Calculated properties

| crystal | space group | method | result | observed |
|---|---|---|---|---|
| thallium antimony sulfide (TlSbS2) | Pm, monoclinic | r2SCAN, averaged at 300 K | average effective mass of holes 0.49 m0 | - |
| wurtzite AlSb | P63mc | r2SCAN+rVV10, averaged at 300 K | average effective mass of holes 0.57 m0 | AlSb (F-43m): hole mass 0.4 m_e (mean value) |
| B1 P1 Se4 | I222, orthorhombic | r2SCAN, averaged at 300 K | average effective mass of holes 1.24 m0 | - |
| SmMn3Sb3 | Cmcm | r2SCAN, averaged at 300 K | average effective mass of holes 0.74 m0 | - |
| Be1 Cd2 O7 Si2 | P-42_1m, tetragonal | r2SCAN, averaged at 300 K | average effective mass of holes 4.30 m0 | - |
| B2 Ga1 O6 Tl1 | R-3, rhombohedral | r2SCAN, averaged at 300 K | average effective mass of holes 1.89 m0 | - |
| ullmannite-type IrSbS | - | r2SCAN+rVV10, averaged at 300 K | average effective mass of holes 0.54 m0 | - |
| Cd1 I4 Sn1 | R-3m, rhombohedral | r2SCAN, averaged at 300 K | average effective mass of holes 1.42 m0 | - |
| FeOCl-type zirconium nitride iodide | - | a calculation of effective masses (r2SCAN on HSE06+D3's structure, without spin-orbit coupling) | average effective mass of holes 0.43 m0; electron DOS mass 1.26 m0; electron effective mass in the lightest direction 0.30 m0; CB to CB+1 separation ΔE at the CBM k-point 1.80 eV; valence-band DOS effective mass 0.64 m0; smallest principal effective mass of holes 0.18 m0 | - |
| K1 P1 Sn1 | P6_3mc, hexagonal | r2SCAN+rVV10, averaged at 300 K | average effective mass of holes 0.50 m0 | - |
| barium calcium tungstate (Ba2CaWO6) | Fm-3m, cubic | r2SCAN, averaged at 300 K | average effective mass of holes 2.52 m0 | - |
| In1 P1 S4 | I-4, tetragonal | r2SCAN, averaged at 300 K | average effective mass of holes 1.01 m0 | - |
| H3 Li1 Na2 S3 | Cm, monoclinic | r2SCAN+rVV10, averaged at 300 K | average effective mass of holes 1.73 m0 | - |
| LuCuS2 | Pnma | a calculation of effective masses (r2SCAN on HSE06's structure, without spin-orbit coupling) | average effective mass of holes 1.39 m0; electron DOS mass 1.82 m0; electron effective mass in the lightest direction 0.31 m0; electron effective mass in the heaviest direction 3.12 m0; CB to CB+1 separation ΔE at the CBM k-point 0.26 eV; valence-band DOS effective mass 1.96 m0 | - |
| Ca1 Cd1 O6 Sn2 | R3, rhombohedral | a calculation of effective masses (r2SCAN on HSE06's structure, without spin-orbit coupling) | average effective mass of holes 3.71 m0; electron DOS mass 0.27 m0; electron effective mass in the lightest direction 0.27 m0; electron effective mass in the heaviest direction 0.28 m0; CB to CB+1 separation ΔE at the CBM k-point 3.31 eV; valence-band DOS effective mass 4.95 m0 | - |
| scheelite-type CaMoO4 | I41/a | r2SCAN, averaged at 300 K | average effective mass of holes 3.10 m0 | - |
| Sr3(BO3)2 | R-3c | r2SCAN+rVV10, averaged at 300 K | average effective mass of holes 2.82 m0 | - |
| CdGa2I2Br6 | P-3 | r2SCAN, averaged at 300 K | average effective mass of holes 2.69 m0 | - |
| TlPbI3 | Cmcm | r2SCAN+rVV10, averaged at 300 K | average effective mass of holes 0.76 m0 | - |
| LuTeCl | Cmcm | a calculation of effective masses (r2SCAN on HSE06+D3's structure, without spin-orbit coupling) | average effective mass of holes 0.40 m0; electron DOS mass 1.20 m0; electron effective mass in the lightest direction 0.41 m0; electron effective mass in the heaviest direction 1.51 m0; CB to CB+1 separation ΔE at the CBM k-point 0.37 eV; valence-band DOS effective mass 0.63 m0 | - |
| alpha-SnS | Pnma | r2SCAN+rVV10, averaged at 300 K | average effective mass of holes 0.48 m0 | hole mass 0.95 m_e (orthorhombic, density-of-states) |
| Cd3 Se5 Sn1 | C222, orthorhombic | r2SCAN+rVV10, averaged at 300 K | average effective mass of holes 1.06 m0 | - |
| AgNO3·H2O | P1, triclinic | r2SCAN+D4, averaged at 300 K | average effective mass of holes 2.08 m0 | - |
| Cu2 Hg1 Se4 Zr1 | I-42m, tetragonal | r2SCAN, averaged at 300 K | average effective mass of holes 1.68 m0 | - |